First-principles data

When the Pb5STe4 (11-20) surface in R-3m, no. 166 (thickness t = 9.0 Å) is calculated with rSCAN (remark: doubtful: it includes the strain energy of another functional's geometry), the surface energy is 0.27 J/m².